crystal	symmetry	theory	near-Fermi-level density of states (DOS, window half-width ≈ 0.4 eV) [states/eV per atom]	spin polarisation near the Fermi level [%]	highest spin moment of any atom [μ_B]
VTaO₄	P2/c	DFT (PBEsol)	0.445	99.22	1.533